Computed values

Q: What does MACE-MPA-0 (machine-learned potential) give for Fe substituting for Au in Pt3Au in Pm-3m (1 in 8)?
A: The substitution energy is -1.29 eV.

Q: What does PBEsol give for Cu$_{4}$Pt$_{2}$La$_{3}$ in C2/m?
A: The volume is 20.4 Å³/atom.

Task: estimate the HSE06 result for a (11$\bar{2}$0) slab of LiCsTeCl$_{6}$ in P312 (9.9 Å slab) (remark: doubtful: it includes the strain energy of another functional's geometry).
Answer: surface energy 0.18 J/m2

Q: What does r²SCAN give for a neutral Si-on-Ge antisite in Zr2Ti2GeSi in P4mm (24-atom cell)?
A: The mean outward shift of the defect site's first shell of neighbours is -0.020 Å and the largest shift of a host atom is 0.022 Å.

Task: estimate the HSE06 result for the (10-10) surface of FeCoNi2 in P-3m1 (6.4 Å film).
Answer: net moment 1.62 μB/atom

Task: estimate the PBEsol result for the (110) surface of RhCo4Al5 in P4/mmm (8.1 Å film).
Answer: work function 4.96 eV

Q: What does r²SCAN give for a (110) slab of PdRu$_{3}$Zr$_{2}$Si$_{3}$ in Amm2 (3.5 Å slab)?
A: The work function is 3.96 eV.

Task: estimate the PBEsol result for Mo$_{3}$W in Fm$\bar{3}$m.
Answer: refractive index at 193 nm 0.919

Task: estimate the r2SCAN+rVV10 result for a 2D sheet of HfIn$_{2}$Se$_{3}$ in P2$_{1}$/m (2-layer-thick film).
Answer: electron affinity 3.71 eV

Q: What does HSE06 give for a neutral Pt antisite on the Mg site (PtMg) in Pt$_{2}$IrY$_{3}$Mg$_{3}$ in P31m (27-atom supercell)?
A: The density of states within about 0.4 eV of the Fermi level is 0.513 states/eV per atom.

Q: What does HSE06 give for the (100) surface of SrMg2Ag4 in I4/mmm (10.7 Å film) (remark: doubtful)?
A: The density of states within about 0.2 eV of the Fermi level is 0.389 states/eV per atom.

Q: What does PBEsol give for a (11$\bar{2}$0) slab of Ni$_{3}$Pt in R$\bar{3}$m (6.5 Å slab)?
A: The work function is 4.86 eV.

Q: What does HSE06 give for a neutral vacancy on the Si sublattice (VSi) (8-fold site) in Zn$_{4}$AuCa$_{2}$Si$_{3}$ in P$\bar{4}$m2 (vs. pure elements, 30 atoms/cell) (remark: doubtful: it includes the strain energy of another functional's geometry)?
A: The defect formation energy is 1.19 eV.

Task: estimate the HSE06 result for a (11$\bar{2}$0) slab of Cd$_{2}$KRbAs$_{2}$ in P$\bar{3}$m1 (4.5 Å slab).
Answer: computed band gap 1.82 eV

Task: estimate the HSEsol result for the (110) surface of V5Cr4Ni in P4/mmm (4.1 Å film).
Answer: density of states within about 0.2 eV of the Fermi level 0.797 states/eV per atom

Task: estimate the WC result for the (11-20) surface of MgCd2ZnS4 in R3m (8.0 Å film).
Answer: ionization energy 6.12 eV

Q: What does mBEEF give for a Sn-for-Al substitution (SnAl) in Al$_{4}$W$_{2}$Sc in I4/mmm (on 1 of 16 sublattice sites)?
A: The density of states within about 0.4 eV of the Fermi level is 0.456 states/eV per atom.

Task: estimate the PBEsol result for the (110) surface of Y3CoTe in P21/m (3.5 Å film).
Answer: work function 2.80 eV

Task: estimate the LDA result for GaAlAg$_{2}$SSe$_{3}$ in P1.
Answer: computed band gap 0.80 eV

Q: What does HSE06 give for a Pd-for-Pt substitution (PdPt) in PtMn$_{3}$Nb$_{2}$ in R$\bar{3}$m (on 1 of 4 sublattice sites) (remark: doubtful: the cell isn't fully relaxed)?
A: The density of states within about 0.4 eV of the Fermi level is 0.554 states/eV per atom.

Q: What does OFR2 give for an Ir-for-Au substitution (IrAu) in beta-AuTi$_{3}$ in Pm$\bar{3}$n (on 1 of 8 sublattice sites)?
A: The density of states within about 0.4 eV of the Fermi level is 1.115 states/eV per atom.

Q: What does vdW-DF give for a neutral Na antisite on the Zn site (NaZn) in ZnNaSeH in R$\bar{3}$m (vs. pure elements, 32 atoms/cell) (remark: doubtful: it includes the strain energy of another functional's geometry)?
A: The defect formation energy is 1.29 eV.

Q: What does HISS give for a (100) slab of Na$_{4}$OI$_{2}$ in I4/mmm (6.9 Å slab)?
A: The electron affinity is 2.00 eV.

Task: estimate the PBEsol result for a Pb-for-Mo substitution (PbMo) (next to 9 Mo, 2 Ta and 3 Ti) in Mo$_{8}$TaTi$_{3}$ in Immm (on 1 of 24 sublattice sites).
Answer: density of states within about 0.4 eV of the Fermi level 0.750 states/eV per atom

Task: estimate the PET-OMat-S (machine-learned potential) result for a Sb-for-S substitution (SbS) (next to 2 Ba, 3 K and 1 Th) in ThBaK$_{2}$S$_{4}$ in P2/m (on 1 of 16 sublattice sites).
Answer: substitution energy 3.59 eV

Q: What does SevenNet-l3i5+D3(BJ) (machine-learned potential) give for a neutral vacancy on the N sublattice (VN) (site 1 of 4) in AlSc$_{4}$YN$_{6}$ in C2/m (vs. pure elements, 36 atoms/cell)?
A: The defect formation energy is 3.37 eV.

Task: estimate the WC result for Ba2ZnNSb in P21/m.
Answer: energy of formation -0.90 eV/atom

Q: What does AM05 give for the neutral C interstitial ($\mathrm{C_{i}}$) in AlB2-type niobium diboride (24-atom cell, Nb-rich growth conditions) (remark: doubtful: it includes the strain energy of another functional's geometry)?
A: The defect formation energy is 6.01 eV.

Q: What does vdW-DF give for an Al-for-Zn substitution (AlZn) (site 3 of 4) in Zn$_{2}$MgO$_{3}$ in Amm2 (on 1 of 8 sublattice sites) (remark: doubtful: it includes the strain energy of another functional's geometry)?
A: The substitution energy is -1.96 eV.

Q: What does PBEsol give for a (010) slab of NbAlSc$_{2}$O$_{7}$ in Cm (8.9 Å slab)?
A: The surface energy is 1.23 J/m2.

Q: What does optPBE-vdW give for Al$_{2}$BAs$_{3}$ in Imm2?
A: The volume is 20.3 Å³/atom.

Task: estimate the HSE06 result for a (100) slab of Ni$_{2}$Co$_{5}$Fe in I4/mmm (3.5 Å slab).
Answer: computed band gap 0.00 eV